Formula  Symmetry  Theory  Remark  Result
AlIn₂Sr₂  C2/m, #12  MACE-MPA-0 (machine-learned potential)  -  GH 18.47 GPa; aggregate Young's modulus Y (VRH) 46.25 GPa; Hill-averaged Poisson ratio 0.252; longitudinal sound speed in the polycrystalline material 3.476 km/s; aggregate shear-wave velocity VS 2.002 km/s; Debye temperature derived from elastic moduli 210.4 K
BrCrSe  Pmmn, #59  rVV10  -  GH 21.92 GPa; aggregate Young's modulus Y (VRH) 53.41 GPa; largest local magnetic moment (spin contribution) 2.962 Bohr magnetons; MAE (positive for easy axis) -0.028 meV atom⁻¹; MCA energy density (+ easy axis, − easy plane) -0.185 MJ/m³; orbital moment of the most magnetic element 0.001 Bohr magnetons
RuPdGeSi  Pmn21  PBEsol  -  GH 96.21 GPa; aggregate Young's modulus Y (VRH) 247.4 GPa; Hill-averaged Poisson ratio 0.286; longitudinal sound speed in the polycrystalline material 6.011 km/s; aggregate shear-wave velocity VS 3.293 km/s; Debye temperature derived from elastic moduli 449.1 K
Al₄O₁₂Sc₃Y  Pm, #6  HSE06  -  GH 127.6 GPa; aggregate Young's modulus Y (VRH) 321.7 GPa; energy of mixing ΔE_mix (reference states: ScAlO₃ and YAlO₃, both in space group Pnma) 12.57 meV atom⁻¹; Hill-averaged Poisson ratio 0.261; longitudinal sound speed in the polycrystalline material 9.275 km/s; aggregate shear-wave velocity VS 5.277 km/s
FeLiO₆Sn₂  C2/c, #15  PBEsol  not the ground state  GH 38.37 GPa; aggregate Young's modulus Y (VRH) 103.3 GPa; largest local magnetic moment (spin contribution) 3.877 Bohr magnetons; Hill-averaged Poisson ratio 0.346; longitudinal sound speed in the polycrystalline material 5.482 km/s; aggregate shear-wave velocity VS 2.657 km/s
BaF₆V₂  P-31m, #162  SevenNet-l3i5 (machine-learned potential)  not the ground state  GH 19.58 GPa; aggregate Young's modulus Y (VRH) 53.11 GPa; elastic constant C11 83.41 GPa; elastic constant C12 49.22 GPa; elastic constant C13 50.72 GPa; elastic constant C33 85.65 GPa
ordered Zr₀.₂₅Ti₀.₇₅CoGe  Cm, #8  PET-OMat-S (machine-learned potential)  -  GH 58.59 GPa; aggregate Young's modulus Y (VRH) 154.1 GPa; maximum zone-centre phonon frequency ω_max of the modelled cell 282.7 cm⁻¹; energy of mixing ΔE_mix (reference states: TiCoGe and ZrCoGe, both in space group P63mc) 8.207 meV atom⁻¹; Hill-averaged Poisson ratio 0.315; longitudinal sound speed in the polycrystalline material 5.487 km/s
TiSn3S8  P2/m  PET-OMAD-S+D3(BJ) (machine-learned potential)  doubtful: it relaxed to a cell whose proportions differ from the given one's by over 8%  GH 27.88 GPa; aggregate Young's modulus Y (VRH) 69.78 GPa; Hill-averaged Poisson ratio 0.252
Br₄Co₃RhTe₄  R3m, #160  r2SCAN+rVV10  -  GH 18.60 GPa; aggregate Young's modulus Y (VRH) 47.24 GPa; elastic constant C11 110.8 GPa; elastic constant C12 37.21 GPa; elastic constant C13 11.72 GPa; elastic constant C33 31.49 GPa
MoNi₂Si₃  R3m, #160  PET-OMat-S (machine-learned potential)  -  GH 52.12 GPa; aggregate Young's modulus Y (VRH) 141.2 GPa; elastic constant C11 218.9 GPa; elastic constant C12 129.3 GPa; elastic constant C13 128.4 GPa; elastic constant C33 254.5 GPa
Li₂Se₂Sr  P-3m1, #164  MACE-MPA-0 (machine-learned potential)  -  GH 26.10 GPa; aggregate Young's modulus Y (VRH) 63.67 GPa; elastic constant C11 71.77 GPa; elastic constant C12 18.79 GPa; elastic constant C13 21.84 GPa; elastic constant C33 72.19 GPa
NiPd₃  I4/mmm, #139  MEAM (force field)  -  GH 53.56 GPa; aggregate Young's modulus Y (VRH) 146.9 GPa; elastic constant C11 231.3 GPa; elastic constant C12 172.7 GPa; elastic constant C13 169.1 GPa; elastic constant C33 234.3 GPa